Simulation summary

At the RPBE on rescaled r²SCAN geometries level, a free-standing (100) slab, 1.14 nm thick, of metallic rhodium (Fm-3m) (slab of 6 atomic layers, ordered N adlayer (6.9 atoms/nm²) on the top surface) (remark: not checked against measurements) shows an adsorption energy per N atom relative to ½ N<sub>2</sub> (negative = bound, no ZPE) of -0.11 eV.